[r²SCAN] Y5RuAu2 in Pbam: perceptual lightness L* = 75, a* (CIELAB colour) = -1, b* (CIELAB color) = 4, CIE 1976 a,b chroma = 4
[r²SCAN] rhombohedral Sc4RhCu2Al in R-3m: perceptual lightness L* = 73, a* (CIELAB colour) = 2, b* (CIELAB color) = 3, CIE 1976 a,b chroma = 4
[r²SCAN] Co2PdSe4 in Fd-3m: perceptual lightness L* = 76, a* (CIELAB colour) = -3, b* (CIELAB color) = 4, CIE 1976 a,b chroma = 5
[r²SCAN] orthorhombic Cu5As in Cmmm: perceptual lightness L* = 79, a* (CIELAB colour) = 2, b* (CIELAB color) = 3, CIE 1976 a,b chroma = 3
[r²SCAN] tetragonal HfNbSn4 in I4/mcm: perceptual lightness L* = 78, a* (CIELAB colour) = 1, b* (CIELAB color) = 1, CIE 1976 a,b chroma = 1
[r²SCAN] tetragonal Sc4ZrAl5 in P4/mmm: perceptual lightness L* = 82, a* (CIELAB colour) = -1, b* (CIELAB color) = 4, CIE 1976 a,b chroma = 4
[r²SCAN] cubic MgNbFe4 in F-43m: perceptual lightness L* = 80, a* (CIELAB colour) = 0.00, b* (CIELAB color) = 4, CIE 1976 a,b chroma = 4
[r²SCAN] tetragonal Ca2Rh5InGa2 in P4/mbm: perceptual lightness L* = 77, a* (CIELAB colour) = 1, b* (CIELAB color) = 8, CIE 1976 a,b chroma = 8
[r²SCAN] Nb4C2SbS in P-6m2: perceptual lightness L* = 81, a* (CIELAB colour) = 1, b* (CIELAB color) = 10, CIE 1976 a,b chroma = 10
[r²SCAN] hexagonal HfRuAl in P-62m: perceptual lightness L* = 76, a* (CIELAB colour) = -1, b* (CIELAB color) = 0.00, CIE 1976 a,b chroma = 1
[r²SCAN] CaLaIrGa in Amm2: perceptual lightness L* = 78, a* (CIELAB colour) = 2, b* (CIELAB color) = 2, CIE 1976 a,b chroma = 3
[r²SCAN] hexagonal Ca2LaAu6 in P6/mmm: perceptual lightness L* = 76, a* (CIELAB colour) = -4, b* (CIELAB color) = 12, CIE 1976 a,b chroma = 13
[r²SCAN] Cu3SnS4 in I-42m: perceptual lightness L* = 54, a* (CIELAB colour) = 2, b* (CIELAB color) = 2, CIE 1976 a,b chroma = 3
[r²SCAN] tetragonal Sr2Pd3InGe4 in P-4m2: perceptual lightness L* = 77, a* (CIELAB colour) = 2, b* (CIELAB color) = 13, CIE 1976 a,b chroma = 13
[r²SCAN] tetragonal ScNiPt4Ga2 in P4/mmm: perceptual lightness L* = 78, a* (CIELAB colour) = 0.00, b* (CIELAB color) = 3, CIE 1976 a,b chroma = 3
[r²SCAN] orthorhombic ScBeB4 in Pbam: perceptual lightness L* = 72, a* (CIELAB colour) = 4, b* (CIELAB color) = 4, CIE 1976 a,b chroma = 6
[r2SCAN+rVV10] hexagonal hafnium(III) iodide in P63/mcm: perceptual lightness L* = 46, a* (CIELAB colour) = -2, b* (CIELAB color) = -8, CIE 1976 a,b chroma = 8
[r²SCAN] tetragonal Ni5SnS in P4/mmm: perceptual lightness L* = 80, a* (CIELAB colour) = -1, b* (CIELAB color) = 8, CIE 1976 a,b chroma = 9
[r²SCAN] orthorhombic Y2Ag5Al5 in Pmmm: perceptual lightness L* = 78, a* (CIELAB colour) = -1, b* (CIELAB color) = -1, CIE 1976 a,b chroma = 2
[r²SCAN] rhombohedral Sc4MgPtCu2 in R-3m: perceptual lightness L* = 76, a* (CIELAB colour) = -3, b* (CIELAB color) = 10, CIE 1976 a,b chroma = 10
[r²SCAN] orthorhombic CaLaPdAu in Amm2: perceptual lightness L* = 74, a* (CIELAB colour) = -2, b* (CIELAB color) = 0.00, CIE 1976 a,b chroma = 2
[r²SCAN] trigonal Ni2PtAl3 in P-3m1: perceptual lightness L* = 67, a* (CIELAB colour) = 1, b* (CIELAB color) = -12, CIE 1976 a,b chroma = 12
[r²SCAN] tetragonal Sc4SnSe3 in I4/mmm: perceptual lightness L* = 68, a* (CIELAB colour) = 0.00, b* (CIELAB color) = 1, CIE 1976 a,b chroma = 1
[r²SCAN] tetragonal Y5ZnSe4 in I4/m: perceptual lightness L* = 67, a* (CIELAB colour) = 2, b* (CIELAB color) = 8, CIE 1976 a,b chroma = 8